Computed values

| formula | system | functional | remark | SH-radical binding energy (bound if >0), q = 0 before and after binding [eV] | binding energy (positive if bound) relative to a free SH radical (Fermi level at the VBM of 4H-SiC) [eV] | binding energy (positive if bound) relative to a free SH radical (Fermi level at mid-gap of 4H-SiC) [eV] | binding energy (positive if bound) relative to a free SH radical (Fermi level at the CBM of 4H-SiC) [eV] |
|---|---|---|---|---|---|---|---|
| C dangling bond (backed by three Si) with added SH near the interface of SiO2 on the polar faces of 4H-SiC | 4H-SiC(000-1) C-face/SiO2, interface no. 2, 0.9 Å on the semiconductor side | r²SCAN | one site in one model; the site was built around H, so may be tight; a lower structure may be missing; not checked against measurements | 1.72 | 1.84 | 1.72 | 0.57 |